According to MACE-MPA-0 (machine-learned potential), hexagonal PbMn₂ (P6̄2m) has a volume of 18.2 Å³ per atom.

According to PBEsol, orthorhombic CuCr₂N (Pmmn) has a formation energy of -0.22 eV per atom.

At the r2SCAN-L level, tetragonal CsGeN (P4/nmm) (remark: doubtful: the cells may differ in a second way, such as a distortion that only some of them made, so their differences needn't come from the stated change) shows an electron effective mass of 1.69 electron masses.

At the TASK level, orthorhombic Ni₂PdPtFe₄ (Cmmm) (P = 10 GPa) shows a magnetic moment of 1.78 μB per atom.